First-principles data

orthorhombic AlInO2Cl2 in Pmm2 | vdW-DF3-opt1 | hole mass (harmonic mean over directions): 1.486 m_e
trigonal Mg2Y3Zn in P-3m1 | r2SCAN-L | volume: 25.4 Å³ per atom
orthorhombic BaMgPt2O6 in Amm2 | GGA-PBEsol | theoretical smallest direct gap: 1.001 eV
tetragonal Pt2PdZn4 in I4/mmm | WC+SOC | density of states within about 0.2 eV of the Fermi level: 0.277 states/eV per atom
tetragonal In2SnPb in I-4m2, -2% uniaxial strain along [010] | GGA-PBEsol (remark: without LO-TO splitting) | top optical phonon: 106 cm⁻¹
cubic HfMnRuRh in F-43m | DFT-LDA | density of states within about 0.2 eV of the Fermi level: 0.676 states/eV per atom | mean Fermi velocity: 2.301 10⁵ m/s | spin polarisation near the Fermi level: 65.88 % | largest spin moment on one atom: 3.316 μB
rhombohedral MgZnO2 in R3m, +3.6% biaxial strain in the (10-10) plane | rigid-ion Morse (force field) | energy relative to the unstrained cell: 14.99 meV/atom | mean in-plane stress, positive in tension: 5.590 GPa
Fe6Al3VSi2 in Cmmm | r²SCAN | density of states within about 0.4 eV of the Fermi level: 0.697 states/eV per atom | highest zone-centre vibration of the computed cell: 410.2 cm⁻¹ | energy of mixing from Fe2AlSi and Fe2AlV in the P4/mmm structure: -45.23 meV/atom
Ti4Se5Te3 in P3m1 | rVV10 | energy of formation: -0.79 eV per atom
rhombohedral NaBiHf2O6 in R3, +3% uniaxial strain along [11-20] | r2SCANh | theoretical smallest direct gap: 4.428 eV
orthorhombic In3AlP2 in Ibam | DFT-LDA | density of states within about 0.4 eV of the Fermi level: 0.281 states/eV per atom
trigonal Ti4ZrS5Se5 in P3m1 | MN15-L | density of states within about 0.4 eV of the Fermi level: 0.215 states/eV per atom